First-principles data

crystal  symmetry  functional  ΔH$_{f}$ [eV/atom]
Pr$_{7}$O$_{8}$Te$_{2}$  P-4m2  r2SCAN+D4  -3.21
NaCaO(OH)  Cmcm  r2SCAN+rVV10  -2.16